First-principles data

AlInSb2 (No. 156), (0001) in-plane biaxial strain of +1.2% by SevenNet-0 (machine-learned potential) -> strain energy Es 1.953 meV/atom, avg. in-plane stress (+ = tension) 0.789 GPa